r²SCAN gives the (100) surface of Ti4NO [I41md] (10.4 Å film) a work function of 3.61 eV.
r²SCAN+SOC predicts that SrRuP (100) [No. 129] (film 6.0 angstroms in thickness) has a work function of 3.30 eV.
HISS gives ZrAu2 (100) [No. 139] (film 5.3 angstroms in thickness) a work function of 4.19 eV.
vdW-DF3-opt2 gives Ta5NbMo6 (001) [No. 71] (film 20.3 angstroms in thickness) a work function of 4.82 eV.
HSE06 gives In2BiTe (001) [No. 63] (film 9.2 angstroms in thickness) a work function of 4.26 eV.
MGGAC gives the (100) surface of Ni2AuZn [I-4m2] (3.7 Å film) a work function of 4.67 eV.
HSE06 predicts that a (010) film of Al2Cu (about 8 Å thick ({110} on the underlying cubic axes)) has a work function of 4.27 eV.
GGA-PBEsol gives a (100) slab of UAs2 (uranium diarsenide) [No. 129] (film 5.9 angstroms in thickness) a work function of 3.77 eV.
HSE03+SOC predicts that AuAl (101) [No. 140] (film 10.5 angstroms in thickness) has a work function of 4.15 eV.
optPBE-vdW gives a film, in (100) orientation, of Rh5Ge3 (approximately 14 Å thick, with Pt on the outermost Rh sites) a work function of 4.98 eV.
r²SCAN predicts that the (110) surface of LaSc2Ni [P4/mmm] (6.9 Å film) has a work function of 3.04 eV.
vdW-DF-cx predicts that the (100) surface of Y2Ni2Ga [Immm] (8.3 Å film) has a work function of 3.09 eV.
HSE03 gives the (110) surface of NiAu3 [P4/mmm] (10.2 Å film) a work function of 5.06 eV.
HSEsol gives a sheet of AsP [R-3m] (3 layers) (remark: doubtful: this k-mesh is coarse for a metal) a work function of 3.85 eV.
r²SCAN predicts that FeRh5Ga4 (110) [No. 123] (film 8.4 angstroms in thickness) has a work function of 4.88 eV.
r²SCAN-L gives a 2D form of W2SeTe3 [No. 6] (2L) (remark: doubtful) a work function of 4.39 eV.
r²SCAN+D3(BJ) predicts that the (10-11) surface of PdAg3 [P63/mmc] (10.1 Å film) has a work function of 4.39 eV.
HSE06 predicts that Sc6Sn2N (111) [No. 225] (film 20.5 angstroms in thickness) has a work function of 3.84 eV.
MS-B86bl predicts that a (11-20) film of Y2PtTe (about 12 Å thick (on the ordered crystal's own axes), with Ir for the outermost Pt) has a work function of 3.34 eV.
GGA-PBEsol predicts that the (100) surface of GdCo2B2C [I4/mmm] (3.5 Å film) has a work function of 4.13 eV.
HISS gives the (001) surface of TiNb2Mo6 [P-1] (15.1 Å film) a work function of 3.98 eV.
HSE06 predicts that the (100) surface of TaNi5 [Cmmm] (5.4 Å film) has a work function of 4.58 eV.
r²SCAN predicts that neutral tantalum on the molybdenum site (Ta_Mo) in a sheet of TaMoSe4 (simulation box of 36 atoms) has a work function of 5.59 eV.
HSE06 gives MnIr3Al2 (10-10) [No. 164] (film 7.3 angstroms in thickness) (remark: doubtful) a work function of 4.66 eV.
GGA-PBEsol predicts that a (11-20) film of CaLa2Ir (about 8 Å thick (on the ordered crystal's own axes), with Ba for the outermost Ca) has a work function of 2.70 eV.
GGA-PBEsol predicts that Mg2PdAu8 (110) [No. 12] (film 3.9 angstroms in thickness) has a work function of 4.66 eV.
vdW-DF-cx gives PtNiZn3 (001) [No. 15] (film 4.3 angstroms in thickness) a work function of 4.09 eV.
HSE06 predicts that Sc3FeC4 (010) [No. 71] (film 4.3 angstroms in thickness) has a work function of 3.52 eV.
GGA-PBEsol gives CoPt2 (10-10) [No. 189] (film 18.9 angstroms in thickness) a work function of 5.38 eV.
optB88-vdW predicts that a film, in (110) orientation, of Sc5GeS4 (slab thickness ca. 12 Å, Miller indices {210} referred to the underlying cubic lattice) has a work function of 3.02 eV.
optPBE-vdW gives Li2ZnSi (110) [No. 216] (film 6.3 angstroms in thickness) (remark: doubtful) a work function of 3.26 eV.
GGA-PBEsol predicts that L21 YAu2In (110) (film 7.3 angstroms in thickness) has a work function of 3.90 eV.